First-principles data

Crystal & Space group & Case & Method & Remark & Result \\
\hline
(001) ordered Hf₀.₅Ti₀.₅O₂ surface & P2/c & thickness t = 10.1 Å & PBE & - & E_vac − E_CBM 3.76 eV \\
(112̄0) Ga₂NAs surface & R3m & thickness t = 3.6 Å & PBEsol+D3 & - & VBM depth below vacuum 5.37 eV \\
Ti₂ZrHfO₈ & Imm2 & tantalum at the titanium position (TaTi) (site 1 of 2), site fraction 1/6 & PBE & - & cell spin magnetic moment 0.999 Bohr magnetons; maximum site-projected spin moment 0.230 Bohr magnetons \\
HfZrCaBaO₆ & F4̄3m & - & PBEsol & - & ω_max(Γ) of the simulation cell 850.8 cm⁻¹ \\
Al5PAs3Sb & Imm2 & (010) surface, 4.1 Å film & HSE06 & - & E_vac − E_CBM 3.44 eV \\
(010) Si₅C₃ surface & Cm & thickness t = 6.4 Å & PET-MAD-S 1.6 (machine-learned potential) & - & surface formation energy 1.31 J m-2 \\
Ge3C & P3m1 & neutral Ge vacancy (site 6 of 6), 32-atom cell, Ge-rich & PET-OMAD-S (machine-learned potential) & doubtful: a label or description may not fit the structure that was computed & E_f 0.08 eV \\
(010) W₃Ge₂Si₄ surface & C2/m & thickness t = 9.2 Å & PBEsol & - & density of states N(E) averaged over approximately EF ± 0.2 eV 0.527 states/eV per atom \\